crystal, symmetry, method, Ac 6d orbital occupancy per atom, VBM-referenced center of mass of the occupied Ac 6d partial DOS [eV], Ac 5f orbital occupancy per atom, VBM-referenced center of mass of the occupied Ac 5f partial DOS [eV], Si 3p orbital occupancy per atom, VBM-referenced center of mass of the occupied Si 3p partial DOS [eV]
tetragonal Be₂Ac₂SiO₇, P4̄2₁m, r2SCAN, 1.0, -2.64, 0.4, -2.26, 0.9, -4.62